DFT results

An N atom (in H7NSi3; bonded to 3 Si) of reacted trisilylamine (split into H7NSi3 (on N) and 2 × H (on Ga)) on bare GaN (10-10) substrate (surface coverage 1.01 nm⁻²) was studied in r2SCAN on r2SCAN+rVV10 geometries (remark: other products may be lower), where its ground-state Bader charge of N equals -2.31 e, its Q_Bader of N (final state, incl. core-hole charge) equals -1.73 e and its adsorbate Bader electron gain in the core-hole state (overstates charge transfer) equals 0.24.